Task: estimate the r²SCAN result for In substituting for Sb in Pt5SnSb (P4/mmm) (1 in 4).
Answer: lattice constant a 4.024 Å, unit-cell parameter c 7.599 Å, average nearest-neighbor distance at the 8-coordinate dopant site 2.716 Å and relative change in volume per atom -0.095 %